First-principles data

amorphous Y2Si2O7 with one added Al atom, defect charge +3, EF at mid-gap, mean over cells (lowest-energy site in each); r2SCAN+rVV10 on r2SCAN geometries (remark: not checked against measurements; a learned potential made the glass); solution energy with respect to elemental bulk Al -3.58 eV; E_sol (ref. free Al atom) -7.32 eV
amorphous Al2SiO5, reaction Si-O + H2O → Si-OH + H-O of one molecule with one Si-O bond, at one 1.61 Å bond picked for a low product, with the attacked Si bonded to 4 O, and the leaving O to 1 Si and 1 Al at an angle of 113° to the bond; PBE0-D3(BJ) on r2SCAN+rVV10 geometries (remark: barely checked against measurements; a learned potential made the glass; other bonds change too; probably about 0.2 eV too low, to judge by coupled cluster on molecules; the search is unsure in glasses with a metal; the highest of 2 saddles; a higher saddle may lie on the way); transition-state energy relative to the gas-phase molecule and pristine glass 0.41 eV
amorphous Si3N4 with 4.3×10¹⁴ cm⁻² NH2 and 4.3×10¹⁴ cm⁻² NH, reaction RuO4 → RuO4* (in which the surface's Si-N bond parts) at a full inhibitor layer of butylamine (bound by BuNH2 → C4H11N*; 1.7 per nm²), less one molecule per cell,, 10 Pa gas pressure, 1.16 nm² cell; transition-state theory on r2SCAN+rVV10 (remark: not checked against measurements; a lower path may exist; from a constrained structure, not a true saddle; its edge-sharing tetrahedra may be unusually reactive; one patch of a glass that a learned potential made; other bonds change too; the adsorbed precursor is ionized, so this holds only at about one per cell; the slab has a lower form; with estimated vibrations); log10(net TOF / s⁻¹) at 150 °C, without competing reactions -18.9; log10(net TOF / s⁻¹) at 250 °C, without competing reactions -15.1; log10(net TOF / s⁻¹) at 350 °C, without competing reactions -12.5
TiN (Fm-3m), slip by 1/6[-1-12] on (111); PBEsol on r2SCAN geometries (remark: not checked against measurements); γ_usf with in-plane atomic positions held fixed and relaxation along the plane normal 1680 mJ/m²; generalized stacking fault energy (GSFE) at the end of the slip path, relaxed only normal to the fault plane 1047 mJ/m²
gaseous CoBr3, name: cobalt tribromide; PBE0-D3(BJ)//ωB97X-D3(BJ) (remark: not checked against measurements; not a one-electron transition, so may not be a spectrum's first strong band); EA (vertical) 4.01 eV; anion vertical detachment energy 4.60 eV
the third transition state in the aqueous cleavage of the Hf-O bond of Hf(OH)3-OHf(OH)3 (a cluster model of HfO2) by F⁻, no further explicit waters, etchant at 1 mol/L, a path on which the metal first binds the new group; at this point: Hf-O breaks; ωB97M-V/SMD//B3LYP-D4; Hf-O Wiberg bond order (bond to the leaving group) 0.05; net atomic charge of the hafnium centre from intrinsic atomic orbitals 1.87 e; net atomic charge of the leaving O from IAO population analysis -0.89 e
alpha-quartz SiO2 (P3221), Sn–F complex (Sn_Si–F_i), charge state 0, total spin 1/2, approximate point group C1; HSE06 (remark: HSE06, which gave the structure, may spread the hole too far); combined contribution of all fluorine atoms to the net spin magnetisation 0.26 electrons; combined contribution of all oxygen atoms to the net spin magnetisation 0.75 electrons; combined contribution of all silicon atoms to the net spin magnetisation 0.00 electrons; combined contribution of all tin atoms to the net spin magnetisation -0.01 electrons
3C-SiC, substitutional K impurity at the C site (KC), in the q = +3 charge state; r²SCAN; K self-force constant (same in all directions) 6.2 eV/Å²
polar orthorhombic (Pca21) HfO2 with Cd on 9.38% of the cation sites and compensating vacancies on 4.69% of the O sites, stress-free, one quasi-random Hf29Cd3O61 cell, uniform polarization reversal with oxygen crossing the cation planes, through Pbcm; GGA-PBEsol (remark: not checked against measurements; includes an atom's hop to another site); polarisation switching barrier 167.0 meV per formula unit; energy difference between the reversed and initial states at fixed dopant positions 23.8 meV per formula unit; Ps along c (ΔP/2) 69.3 μC cm⁻²
amorphous InGaZnO4 quenched at 3 K/ps, In atom (bonded to 5 O; 3.43 Å from the defect) at interstitial H (charge +1; as a hydroxyl; nearest metals Ga at 2.5 Å, Ga at 2.5 Å, In at 2.7 Å, In at 2.7 Å and In at 3.0 Å); r²SCAN (remark: not checked against measurements; a learned potential made the glass; without the cell's charged background, about 0.2 eV higher per unit of positive charge; with the core hole its sign may differ); initial-state ΔBE(In 1s) vs. the In mean in the defect-free film 0.56 eV; initial-state In 1s core-level binding energy shift relative to the same atom in the defect-free structure 0.10 eV
gas-phase dissociative ionization e⁻ + nPrCHO → CH3CH2CH2CO + H⁺ + 2 e⁻, parent molecule: butanal; B2GP-PLYP-D3(BJ)//ωB97X-D3(BJ) (remark: this method's mean absolute error is over its lab check's limit); thermochemical onset at 0 K 17.23 eV
substitutional F_O in the a-HfO2-based stack between W(110) electrodes, O excess 6.2 nm⁻², distance to the outermost electrode plane 9.5 Å, interface 1, in am-HfO2, coordination 4 Hf, sheet density 8.8×10¹³ cm⁻²; HSE06 (remark: one site in one model; includes a wider rearrangement of the stack; not checked against measurements); E_f(EF,electrode) relative to molecular F2 and molecular O2 -0.39 eV
single Cu adatom on Ru(0001) with Zn in a quarter of its top layer; RPBE (remark: not checked against measurements; the added element's arrangement is assumed); lowest hopping diffusion barrier 0.326 eV
phenol adsorbed on bare Cu(111), molecular adsorbate, areal density 1.14 nm⁻²; r2SCAN+rVV10; shortest bond from adsorbate C to surface Cu 2.54 angstrom; largest change in C-O bond length on adsorption -0.013 angstrom; largest change in d(C–C) from the free to the adsorbed molecule 0.010 angstrom
N on O's site in a stack of amorphous HfO2 between TaN(001) electrodes, 8.2 Å from the electrode's outer plane at interface 1, in the amorphous HfO2, at a site bonded to 3 Hf, 8.0×10¹³ per cm²; HSE06 (remark: one site in one model; far spins add noise; not checked against measurements); E_f(EF,electrode) relative to molecular N2 and molecular O2 3.08 eV
cubic Y2O3 (Ia-3), substitutional N impurity at the O site (NO), ground-state configuration in each charge state; HSE06 (remark: the supercell may bias an open shell's anisotropy; not checked against measurements); ΔEf (q = +2, EF = E_VBM) at a hydrostatic volume change ΔV/V0 = -1.5% 76 meV; ΔEf (q = +2, EF = E_VBM) at a hydrostatic volume change ΔV/V0 = +1.5% -80 meV; formation energy shift for q = +2 at EF = EV under -2% in-plane biaxial strain on (001), energetically preferred orientation -86 meV; formation energy shift for q = +2 at EF = EV under +2% in-plane biaxial strain on (001), energetically preferred orientation -148 meV; change in defect formation energy at -1% strain under uniaxial stress along [110] for charge state +2, most favorable orientation, Fermi level at the VBM -45 meV; change in defect formation energy at +1% strain under uniaxial stress along [110] for charge state +2, most favorable orientation, Fermi level at the VBM -45 meV
amorphous Al2O3 film surface with an areal OH density of 7.2/nm², reaction Mo(C6H6)2 → Mo(C6H6)* + C6H6 at a full inhibitor layer of bis(dimethylamino)dimethylsilane (bound by SiMe2(NMe2)2 + H* → SiC4H12N* + C2H7N; 1.8 per nm²), 10 Pa gas pressure, 1.11 nm² cell; transition-state theory on HSE06-D3(BJ)//r2SCAN+rVV10 (remark: not checked against measurements; from a constrained structure, not a true saddle; one patch of a glass that a learned potential made; the slab has a lower form; with estimated vibrations); lg(k/s⁻¹) for the reaction starting from the adsorbed state, 250 °C -3.2
ion-pair production in the gas phase (e + CF3CF2CH3 → CH3CFCF3⁺ + F⁻ + e), parent molecule: 1,1,1,2,2-pentafluoropropane; PBE0-D3(BJ)//ωB97X-D3(BJ) (remark: not checked against measurements); thermochemical onset at 0 K 10.23 eV
N2 adsorbed on Mo/Si-terminated tetragonal MoSi2(110); optB88-vdW//rev-vdW-DF2 (remark: the same calculation in rev-vdW-DF2 missed its lab check on binding energies); harmonic ΔG_ads at 200 °C, 10 Pa 0.10 eV; harmonic ΔG_ads at 300 °C, 10 Pa 0.32 eV; harmonic ΔG_ads at 400 °C, 10 Pa 0.54 eV
gas-phase reaction NiCl2(tmeda) → NiCl(tmeda) + Cl, tmeda: tetramethylethylenediamine; a collision-limit estimate on CCSD(T)//PBE0-D3(BJ) (remark: not checked against measurements); log₁₀ of the upper-bound high-pressure-limit rate coefficient in s⁻¹ at 200 °C -20.5; log₁₀ of the upper-bound high-pressure-limit rate coefficient in s⁻¹ at 300 °C -14.0; log₁₀ of the upper-bound high-pressure-limit rate coefficient in s⁻¹ at 400 °C -9.4
amorphous multicomponent oxide with In, Ga and Zn cations in a mole ratio of 4:1:1, O atom (bonded to 3 In and 1 Zn; 3.63 Å from the defect) at interstitial H (charge -1; as a hydroxyl; nearest metals In at 2.3 Å, Zn at 2.4 Å, In at 2.5 Å, Zn at 2.5 Å and In at 2.7 Å); HSE06 on r2SCAN geometries (remark: such values missed their lab check; a learned potential made the glass; it may ionize in a larger cell; metals trap two of the electrons, and in HSE06 such forms are almost never as stable as charge +1); ¹⁷O quadrupolar coupling constant C_Q 3.29 MHz
otherwise H-covered Si(001)-2×1, with its top layer of Ge, gain peak (mostly the symmetric B-H stretch of BH2 bonded to two Ge) in the infrared difference spectrum (after less before, reacting groups only, field normal to the surface, 20 cm-1 line width) of the step B2H6(g) → BH3* + BH3(g) (at the two atoms of one dimer (bare Ge and bare Ge)), 2.4 nm² cell; r2SCAN+rVV10 (remark: the product may have lower forms); band position (harmonic approximation) 2525 1/cm
the gas-phase dissociation GaCl2(OSiH3)⁺ → GaCl(OSiH3)⁺ + Cl; ωB97M-V//ωB97X-D3(BJ) (remark: not checked against measurements); dissociation energy at 0 K 1.66 eV
Al3Sc (Pm-3m), substitutional Nb impurity at the Sc site (NbSc); optB86b-vdW on r2SCAN geometries (remark: not checked against measurements); solution energy of Nb relative to bulk Nb and bulk Sc 0.80 eV
pseudomorphic Al0.25Ga0.75N/GaN(0001), Ga atom (bonded to 1 H at 1.83 Å and 4 N at 1.97 to 2.03 Å; bonded to the added H; 6.1 Å into the GaN from the interface at the Ga face (0001) of GaN) at interstitial H (charge -1; 5.5 Å into the GaN from the interface at the Ga face (0001) of GaN) in a stack; PBEsol ΔSCF on HSE06 geometries (remark: atoms' shifts narrowly missed their lab check; one small model of the interface; the alloy is an ordered stand-in); Ga 2p CLS vs. the same atom with the defect absent -0.66 eV; contribution of initial-state effects to the gallium 2p XPS shift compared with the same atom without the defect -0.65 eV; final-state (screening) contribution to the Ga 2p binding energy shift relative to the same atom in the defect-free structure -0.01 eV
gas-phase dissociative electron attachment e⁻ + Hf(NMe2)2(OH)2 → Hf(NMe2)2(OH) + OH⁻; r2SCAN-D4//ωB97X-D3(BJ) (remark: not checked against measurements); thermochemical onset at 0 K 3.93 eV
the gas-phase ligand exchange WCl6 + AlI3 → WCl5I + AlClI2; transition-state theory with Eckart tunneling on PW6B95-D3(BJ)//ωB97X-D3(BJ) (remark: not checked against measurements); log10 rate constant (cm3 molecule-1 s-1, 100 °C, high-P limit) -15.9; log10 rate constant (cm3 molecule-1 s-1, 200 °C, high-P limit) -15.8; log10 rate constant (cm3 molecule-1 s-1, 300 °C, high-P limit) -15.7; log10 rate constant (cm3 molecule-1 s-1, 400 °C, high-P limit) -15.6
carbon-doped oxide (SiCOH) with two CH3 for every three Si (amorphous Si27C18O45H54 model), one NO molecule, at one supercell's bottleneck, with a closest O–H contact of 2.32 Å and its centre 1.87 Å from the nearest atom of the empty host; PBE0-D3(BJ) on r2SCAN+rVV10 geometries (remark: not checked against measurements; the glass is a bond-switching model; the search can miss sites where the gas takes an electron or reacts); permeation activation energy EP (maximum along the most favorable pathway through the glass, measured from the free gas) 0.41 eV; diffusion activation energy ED (maximum along the most favourable pathway through the glass, measured from the most stable site) 0.59 eV
Al3Ti (I4/mmm), Ti self-interstitial (Ti_i), Strukturbericht D0_22; r²SCAN (remark: this method missed its lab check on diffusion in compounds; its lowest form is Ti on Al's site plus Al interstitial; uses lower magnetic states in which it wasn't relaxed); migration barrier along the c axis relative to the lowest metastable state on the path 2.01 eV; Esp − E_unrec (∥ c), saddle point minus unreconstructed defect 0.80 eV
Cu2O (Pn-3m), N–N complex (NO–NO), Q = -1 e, point symmetry -42m (D2d); r²SCAN; mean N–Cu bond length over 4 bonds for the other of the two N atoms in the defect 1.804 angstrom; average distance between one of the two defect N atoms and 4 neighboring Cu atoms 1.803 angstrom; net μ_spin 1 Bohr magnetons
fluorite CaF2, substitutional Na impurity at the Ca site (NaCa), using elemental reference phases for the atomic chemical potentials; HSE06 (remark: a lower state may be missing; not checked against measurements); defect formation enthalpy with the Fermi energy at midgap 4.17 eV; stable charge state q at midgap EF -1 e; charge-state +1 formation energy (EF at the VB maximum) 7.04 eV; charge-state 0 formation energy (EF at the VB maximum) 7.65 eV; charge-state -1 formation energy (EF at the VB maximum) 8.89 eV
potassium–osmium neutral-atom pair in isolation, collision: head-on, energy: CM frame, electronic state: lowest found; scalar-relativistic MP2 (remark: not checked against measurements); distance of closest approach r0 at E = 300 eV 0.842 angstrom; distance of closest approach r0 at E = 1000 eV 0.612 angstrom